Computed values

Formula, Space group, Case, Functional, Remark, Result
first intermediate in the aqueous cleavage of the Si-Si bond of Si(SiH3)F2-SiH3 (a cluster model of silicon) by water (helped by HF), -, "3 further explicit waters, etchant at 1 mol/L, associative path; at this point: adduct", ωB97M-V/SMD//B3LYP-D4, -, Si-Si Wiberg bond order (bond to the leaving group) 0.92; intrinsic atomic orbital charge on the central Si 1.16 e; intrinsic atomic orbital charge on the leaving Si 0.32 e; Si-O Wiberg bond order (new bond) 0.65
organosilica glass (SiCOH) with equimolar CH3 and Si (model composition Si₂₂C₂₂O₃₃H₆₆), -, "reaction Si-CH3 + HCl → Si-Cl + CH4 of one molecule with one Si-CH3 bond, scission of a representative 1.84 Å bond, with 3 O and 1 C around the attacked silicon and 3 H and 1 Si around the leaving carbon, whose other bonds lie 110°, 111° and 112° from it", PBE0-D3(BJ) on r2SCAN+rVV10 geometries, "barely checked against measurements; the glass is a bond-switching model; probably about 0.2 eV too low, to judge by coupled cluster on molecules", transition-state energy (relative to the free gas and the empty glass) 1.75 eV; activation barrier (from the molecule's lowest state beside the bond) 2.16 eV
the gas-phase protolysis Al(CH3)3 + HI → Al(CH3)2I + CH4, -, -, ωB97M-V//ωB97X-D3(BJ), -, reaction enthalpy at 298 K -159.1 kJ/mol; Gibbs energy of reaction at 100 °C and 1 bar -157.3 kJ/mol; Gibbs energy of reaction at 200 °C and 1 bar -156.8 kJ/mol; Gibbs energy of reaction at 300 °C and 1 bar -156.1 kJ/mol; Gibbs energy of reaction at 400 °C and 1 bar -155.2 kJ/mol
vacuum-separated ZrO₂ (010) slab containing 8 cation planes and constructed from the non-centrosymmetric orthorhombic structure (space group Pca2_1), -, "polar axis [001], F-substituted surfaces, 2 O per 27 Å² on each face exchanged for 2 F apiece", HSE06 on r2SCAN+rVV10 geometries, not checked against measurements; the k-mesh can miss a band edge, ionisation energy (mean of both faces) 8.58 eV; electron affinity (mean of both faces) 3.13 eV; computed band gap (counting any surface states) 5.45 eV
WSi₂, "I4/mmm, no. 139", "Sn substituting for Si at the (110) stacking fault, one half-crystal displaced by 1/4[11̄1] relative to the other", PBEsol on r2SCAN geometries, not checked against measurements, "segregation energy (on the site nearest the fault plane, negative if bound) 0.100 eV; segregation energy (on the lowest site near the fault, negative if bound) -0.010 eV"
InGaZnO₄, "P2/m, no. 10", "defect pair of a W dopant on an In site and an interstitial H atom, cation-ordered model, 6-fold O-coordinated In site, mean neighbour distance 2.19 Å, spin moment 1 μB at charge +3 and 2 μB at charge +2", DD-r2SCAN, the pair isn't bound at some charges; such values missed their lab check, emission width at 0 K (hole capture at charge +2) 0.50 eV
β-Si₃N₄(101̄0) functionalized with NH₂ at 4.5/nm² and NH at 4.5/nm², -, "band of the rock of NH2 bonded to Si (6 modes per cell), A_cell = 1.3 nm²", HSE06-D3(BJ), such values missed their lab check in r2SCAN+rVV10, harmonic wavenumber (intensity-weighted mean) 952 cm-1
α-quartz SiO₂, -, "defect pair of a C dopant on a Si site and an interstitial K atom, C1-symmetric defect with net charge +1", r²SCAN, may depend on the cell's size and k-points, mean distance from C to 2 O neighbours (for the defect's C) 1.359 Å; net spin moment 0 μB
cyclo[CH(SiH3)CHCHCHCH] adsorbed on Si/Ti-terminated C54-TiSi2(131) (axes a < b < c), -, -, detailed balance with unit sticking on rev-vdW-DF2, this method missed its lab check on binding energies, log10 of the desorption rate constant in s⁻¹ (200 °C) -6.0; log10 of the desorption rate constant in s⁻¹ (300 °C) -1.6; log10 of the desorption rate constant in s⁻¹ (400 °C) 1.5
Si-N bond scission by aqueous H₃PO₄ in Si(NH₂)₂(OH)-NHSiH₃ (a model cluster for Si3N4), -, "plus 3 explicit H2O, etchant conc. 1 M, proceeding associatively", LC-ωPBE-D3(BJ)/SMD//B3LYP-D4, "this method missed its lab check; the change with temperature is unreliable; probably overstates the barrier, as another protonated group would leave first; ωB97M-V's Si-N barriers are far below those from measured etch rates", "log10 of the Eyring rate per bond in s⁻¹ (80 °C, 1 mol/L of etchant) 4.9; log10 of the Eyring rate per bond in s⁻¹ (160 °C, 1 mol/L of etchant) 6.3"
amorphous In-Ga-Zn-O (In:Ga:Zn = 3:1:2), -, "O atom (bonded to 2 In and 2 Zn at 1.94 to 2.10 Å), pristine structure from quench run 1", LAK on r2SCAN geometries, "such values missed their lab check; a learned potential made the glass; the sign means little, as η is near 1", quadrupole coupling C_Q of ¹⁷O -2.08 MHz
amorphous In-Ga-Zn oxide (In:Ga:Zn = 4:1:1), -, "Ga atom (bonded to 4 O; 3.62 Å from the defect) at interstitial H (charge +1; as a hydroxyl; nearest metals In at 2.3 Å, In at 2.6 Å, Zn at 2.6 Å, In at 2.6 Å and In at 2.8 Å)", LAK on r2SCAN geometries, such values missed their lab check; a learned potential made the glass, quadrupole coupling C_Q of ⁷¹Ga 12.4 MHz
one added water molecule (whole or as two hydroxyls) in amorphous In-Ga-Zn oxide (In:Ga:Zn = 2:1:1), -, "at a site beside a void where it rests at charge 0 as a whole molecule, with O bonded to Zn at 2.11 Å", r²SCAN, "a learned potential made the glass; not checked against measurements, and a related check on crystals missed; one site in one model", energy as two hydroxyls less that as the whole molecule 0.07 eV
reaction cyclo[C(CH2CH3)(SiH)CHCHCHCH]* → cyclo[C(CH2CH3)(Si)CHCHCHCH]* + H* on Ni/Si-terminated NiSi(010) (axes b < a < c), -, -, harmonic transition-state theory on optB88-vdW//rev-vdW-DF2, the same calculation in rev-vdW-DF2 missed its lab check on barriers, "log10 of the forward rate constant in s⁻¹ (200 °C) 8.4; log10 of the forward rate constant in s⁻¹ (300 °C) 9.3; log10 of the forward rate constant in s⁻¹ (400 °C) 9.9; log10 of the backward rate constant in s⁻¹ (300 °C, per site at unit coverages) 8.9"
di-sec-butylamine adsorbed on bare Cu(111), -, "coverage 0.67 × 10¹⁴ cm⁻², molecular state", r2SCAN+rVV10, -, deformation energy of the surface 0.14 eV; deformation energy of the adsorbate 0.23 eV; interaction energy of the deformed adsorbate and surface -1.72 eV; nonlocal dispersion term of the adsorption energy -0.74 eV
(311) PtAl₂ surface, "Fm3̄m, no. 225", outer planes as cut: Al/Al/Pt/Al at depths of 0.0/0.9/1.3/1.8 Å, rev-vdW-DF2, not checked against measurements, work function 4.22 eV